{"compound": "NaNiIO6", "space_group": "P312, no. 149", "system": "n-type carriers", "method": "HSE06+SOC", "thermoelectric power at 900 K and a carrier density of 1e+18 cm⁻³ [μV/K]": -817, "thermoelectric power at 900 K and a carrier density of 1e+19 cm⁻³ [μV/K]": -619, "thermoelectric power at 900 K and a carrier density of 1e+20 cm⁻³ [μV/K]": -420, "thermoelectric power at 900 K and a carrier density of 1e+21 cm⁻³ [μV/K]": -223}
{"compound": "Mg6CoMnO8", "space_group": "P4/mmm, no. 123", "method": "HSE06 hybrid DFT", "ε_inf": 3.46, "refractive index n": 1.86, "double refraction": 0.013, "electronic zero-frequency reflectivity R(0)": 0.091, "clamped-ion polarisability [Å³ per formula unit]": 16.5}
{"compound": "Ba3ThF10", "space_group": "Cmcm, no. 63", "method": "r2SCAN meta-GGA", "remark": "has imaginary modes; without LO-TO splitting", "maximum zone-center phonon frequency (no LO-TO splitting) [cm⁻¹]": 519}
{"compound": "ZnIn2Te3S", "space_group": "P1, no. 1", "method": "r2SCAN and r2SCAN+rVV10", "highest infrared-active longitudinal optical mode frequency [cm⁻¹]": 307}
{"compound": "half-Heusler MgPdSb", "method": "r2SCAN meta-GGA", "lattice vibrational free energy at 50 K [meV per atom]": 27, "lattice vibrational free energy at 100 K [meV per atom]": 23, "lattice vibrational free energy at 200 K [meV per atom]": 2, "lattice vibrational free energy at 298 K [meV per atom]": -30, "lattice vibrational free energy at 600 K [meV per atom]": -172, "lattice vibrational free energy at 1000 K [meV per atom]": -420}
{"compound": "zinc germanium dinitride (ZnGeN2)", "space_group": "P21/c, no. 14", "system": "n-type carriers", "method": "HSE06+SOC", "thermoelectric power at 300 K and a carrier density of 1e+18 cm⁻³ [μV/K]": -304, "thermoelectric power at 300 K and a carrier density of 1e+19 cm⁻³ [μV/K]": -129, "thermoelectric power at 300 K and a carrier density of 1e+20 cm⁻³ [μV/K]": -34}
{"compound": "ZnFeP2O7", "space_group": "P-1, no. 2", "method": "r2SCAN+U", "Zn RMS displacement per axis at 0 K [Å]": 0.044, "Fe RMS displacement per axis at 0 K [Å]": 0.044, "P RMS displacement per axis at 0 K [Å]": 0.039, "O RMS displacement per axis at 0 K [Å]": 0.058}
{"compound": "Ca4Hf4O11", "space_group": "Pm, no. 6", "system": "at 600 K", "method": "r2SCAN meta-GGA", "median mean free path of heat-carrying phonons [nm]": 16, "median vg of heat-carrying phonons [km/s]": 3.0, "median relaxation time of heat-carrying phonons [ps]": 4.1}
{"compound": "Cu3NbSe2S2", "space_group": "Cmm2, no. 35", "method": "r2SCAN meta-GGA", "conduction band edge slope dE_c/dT at 300 K with fixed lattice parameters [meV/K]": -0.16, "zero-point renormalization of the conduction band minimum at fixed lattice parameters [meV]": -25, "CB edge energy shift ΔEc at 300 K excluding lattice expansion [meV]": -59}
{"compound": "Ac2GeCl2", "space_group": "P-3m1, no. 164", "method": "r2SCAN+rVV10", "high-frequency edge of the phonon DOS [cm⁻¹]": 203, "average phonon frequency ⟨ω⟩ [cm⁻¹]": 121, "equivalent Debye temperature for the first phonon frequency moment [K]": 233, "largest phonon DOS gap [cm⁻¹]": 0, "vibrational energy at 0 K [meV per atom]": 22.6, "specific heat capacity at constant volume cV (T = 298 K) [J/g·K]": 0.202}
{"compound": "1:2 ordered perovskite barium calcium niobate", "system": "hole carriers", "method": "HSE06+SOC", "peak relaxation-time-normalized power factor at 300 K [×10¹⁰ W/(m K² s)]": 33, "peak relaxation-time-normalized power factor at 600 K [×10¹⁰ W/(m K² s)]": 49, "peak relaxation-time-normalized power factor at 900 K [×10¹⁰ W/(m K² s)]": 57}
{"compound": "La2MoO6", "space_group": "I-42m", "system": "holes", "method": "r2SCAN+SOC", "thermoelectric power at 600 K and a carrier density of 1e+18 cm⁻³ [μV/K]": 815, "thermoelectric power at 600 K and a carrier density of 1e+19 cm⁻³ [μV/K]": 617, "thermoelectric power at 600 K and a carrier density of 1e+20 cm⁻³ [μV/K]": 418, "thermoelectric power at 600 K and a carrier density of 1e+21 cm⁻³ [μV/K]": 219}